First-principles data

formula, space group, case, lab value, method, remark, result
α-quartz GeO2, P3221, -, -, WC, -, mean electron effective mass 0.41 electron masses
monoclinic HfSi₂N₄, Cc, -, -, HSEsol, -, theoretical band gap 2.95 eV
tetragonal SnPbS₂, P4/mmm, -, "SnPbS2 (teallite, Pnma): density 6.36 g/cm³", GGA-PBEsol, -, lattice constant a 4.122 Å; lattice constant c 5.824 Å; density 6.545 g/cm³; mean distance to the nearest neighbour 2.912 Å; shortest distance between two atoms 2.912 Å
rhombohedral Ta₂VB₆, R3̄m, "Mo substitutional on vanadium, 1 in 4", -, GGA-PBE, -, substitution energy 1.31 eV
trigonal TaMoSe₄, P3̄m1, -, -, rev-vdW-DF2, -, formation energy -0.73 eV per atom
orthorhombic TaNb (0 1 0), Cmmm, 13.9 Å film, -, GGA-PBE, doubtful: it includes the strain energy of another functional's geometry, surface energy 2.21 J/m²
orthorhombic Ir₂Co₃, Immm, -, -, r²SCAN, -, density of states within about 0.2 eV of the Fermi level 1.089 states/eV per atom; spin polarisation near the Fermi level -34.84 %; largest spin moment on one atom 1.992 μB
HgCdSeTe, R3m, -, -, PBE0, -, theoretical widest gap near the Fermi level 0.957 eV; theoretical gap between filled and empty levels 0.957 eV
monoclinic Se₃S₅, Cm, -, -, rev-vdW-DF2, doubtful: the cell and its end members may not have kept one structure, energy of mixing from Se and S in the Pbam structure 24.20 meV/atom
rhombohedral InGa₂Al₂As₅, R3m, -, -, GGA-PBE, -, formation energy -0.36 eV per atom
InAs, -, "(001) film, about 14 Å thick, with P for the outermost As", -, GGA-PBEsol, -, density of states within about 0.2 eV of the Fermi level 0.654 states/eV per atom
cubic V₄GaS₈ (0 0 1), F4̄3m, 9.6 Å film, -, r²SCAN, doubtful: it includes the strain energy of another functional's geometry, surface energy 0.36 J/m²
Co2CuAl, -, "(001) film, about 8 Å thick (on the ordered crystal's own axes), with In for the outermost Al", -, WC, -, net magnetic moment 0.61 μB per atom
Ta5AuS, F-43m, -, -, rev-vdW-DF2, doubtful: it includes the strain energy of another functional's geometry, formation energy -0.39 eV per atom
cubic ZnNiCr₄Se₈, F4̄3m, -, -, PET-OMat-S (machine-learned potential), -, transverse speed of sound in a polycrystal 2.247 km/s; elastic Debye temperature 274.3 K
tetragonal LaPd₂Ge₂, I4/mmm, "neutral La on the Pd site, 25-atom cell", -, r²SCAN+D3(BJ), -, density of states within about 0.4 eV of the Fermi level 0.430 states/eV per atom